Compound & Symmetry & Theory & Result \\
\hline
Ti$_4$Ru$_5$In & P4/mmm & r2SCAN & ħω_p 3.81 eV; root-mean-square Fermi velocity 5.84 ×10⁵ m/s; ρλ 21.6 ×10⁻¹⁶ Ω m²; lowest Drude plasma frequency 2.80 eV; plasma frequency along the direction where it is highest 4.23 eV; best-axis ρλ 17.8 ×10⁻¹⁶ Ω m² \\
Mg$_3$Au$_4$In & P4/mmm & r2SCAN & ħω_p 7.69 eV; root-mean-square Fermi velocity 12.9 ×10⁵ m/s; ρλ 11.0 ×10⁻¹⁶ Ω m²; lowest Drude plasma frequency 7.64 eV; plasma frequency along the direction where it is highest 7.72 eV; best-axis ρλ 10.9 ×10⁻¹⁶ Ω m² \\
La$_3$CuGa$_3$Ge$_2$ & P$\bar{6}$2m & r2SCAN & ħω_p 2.87 eV; root-mean-square Fermi velocity 3.91 ×10⁵ m/s; ρλ 24.7 ×10⁻¹⁶ Ω m²; lowest Drude plasma frequency 2.80 eV; plasma frequency along the direction where it is highest 2.91 eV; best-axis ρλ 23.6 ×10⁻¹⁶ Ω m² \\
NiIr$_2$Pt & P4mm & r2SCAN & ħω_p 5.14 eV; root-mean-square Fermi velocity 3.79 ×10⁵ m/s; ρλ 7.61 ×10⁻¹⁶ Ω m²; lowest Drude plasma frequency 4.14 eV; plasma frequency along the direction where it is highest 5.58 eV; best-axis ρλ 6.52 ×10⁻¹⁶ Ω m² \\
Au$_8$Zn$_2$Al$_3$ & Cmmm & r2SCAN & ħω_p 6.72 eV; root-mean-square Fermi velocity 10.2 ×10⁵ m/s; ρλ 12.1 ×10⁻¹⁶ Ω m²; lowest Drude plasma frequency 6.01 eV; plasma frequency along the direction where it is highest 7.84 eV; best-axis ρλ 9.33 ×10⁻¹⁶ Ω m² \\
Ru$_3$AuAl$_4$ & Pmmm & r2SCAN & ħω_p 5.03 eV; root-mean-square Fermi velocity 8.44 ×10⁵ m/s; ρλ 16.7 ×10⁻¹⁶ Ω m²; lowest Drude plasma frequency 4.16 eV; plasma frequency along the direction where it is highest 5.52 eV; best-axis ρλ 13.9 ×10⁻¹⁶ Ω m² \\
Mg$_{14}$CuSn & P$\bar{6}$m2 & r2SCAN & ħω_p 5.18 eV; root-mean-square Fermi velocity 7.58 ×10⁵ m/s; ρλ 14.7 ×10⁻¹⁶ Ω m²; lowest Drude plasma frequency 5.04 eV; plasma frequency along the direction where it is highest 5.44 eV; best-axis ρλ 13.7 ×10⁻¹⁶ Ω m² \\
Y4Ta2Ge3C3 & C2/c & r2SCAN & ħω_p 2.52 eV; root-mean-square Fermi velocity 3.67 ×10⁵ m/s; ρλ 29.7 ×10⁻¹⁶ Ω m²; lowest Drude plasma frequency 1.33 eV; plasma frequency along the direction where it is highest 3.15 eV; best-axis ρλ 19.5 ×10⁻¹⁶ Ω m² \\
Y$_5$In$_3$ & P6$_3$/mcm & r2SCAN & ħω_p 1.63 eV; root-mean-square Fermi velocity 1.53 ×10⁵ m/s; ρλ 33.1 ×10⁻¹⁶ Ω m²; lowest Drude plasma frequency 1.62 eV; plasma frequency along the direction where it is highest 1.65 eV; best-axis ρλ 30.6 ×10⁻¹⁶ Ω m² \\
MgCu$_2$Au$_6$ & C2/m & r2SCAN & ħω_p 7.00 eV; root-mean-square Fermi velocity 10.7 ×10⁵ m/s; ρλ 11.2 ×10⁻¹⁶ Ω m²; lowest Drude plasma frequency 6.13 eV; plasma frequency along the direction where it is highest 7.40 eV; best-axis ρλ 10.3 ×10⁻¹⁶ Ω m² \\
Fe$_2$NiPt$_6$ & Fmmm & r2SCAN & ħω_p 6.17 eV; root-mean-square Fermi velocity 7.01 ×10⁵ m/s; ρλ 10.5 ×10⁻¹⁶ Ω m²; lowest Drude plasma frequency 5.58 eV; plasma frequency along the direction where it is highest 6.51 eV; best-axis ρλ 9.18 ×10⁻¹⁶ Ω m² \\
Cu$_2$Sn & Fd$\bar{3}$m & r2SCAN & ħω_p 7.32 eV; root-mean-square Fermi velocity 10.2 ×10⁵ m/s; ρλ 9.99 ×10⁻¹⁶ Ω m² \\
VCo$_4$Ga$_5$ & P4/mmm & r2SCAN & ħω_p 2.78 eV; root-mean-square Fermi velocity 3.96 ×10⁵ m/s; ρλ 26.2 ×10⁻¹⁶ Ω m²; lowest Drude plasma frequency 2.19 eV; plasma frequency along the direction where it is highest 3.04 eV; best-axis ρλ 22.0 ×10⁻¹⁶ Ω m² \\
ZrCuAuAl & P63mc & r2SCAN & ħω_p 3.44 eV; root-mean-square Fermi velocity 4.09 ×10⁵ m/s; ρλ 18.6 ×10⁻¹⁶ Ω m²; lowest Drude plasma frequency 3.00 eV; plasma frequency along the direction where it is highest 3.65 eV; best-axis ρλ 18.2 ×10⁻¹⁶ Ω m² \\
Ra$_2$AmB$_6$O$_{12}$ & R$\bar{3}$ & r2SCAN & ħω_p 0.36 eV; root-mean-square Fermi velocity 1.45 ×10⁵ m/s; lowest Drude plasma frequency 0.33 eV; plasma frequency along the direction where it is highest 0.40 eV; best-axis ρλ 993 ×10⁻¹⁶ Ω m²; current spin polarisation P 91 % \\
Nb14PtSn & Cmmm & r2SCAN & ħω_p 4.33 eV; root-mean-square Fermi velocity 3.79 ×10⁵ m/s; ρλ 10.6 ×10⁻¹⁶ Ω m²; lowest Drude plasma frequency 3.49 eV; plasma frequency along the direction where it is highest 5.43 eV; best-axis ρλ 6.85 ×10⁻¹⁶ Ω m² \\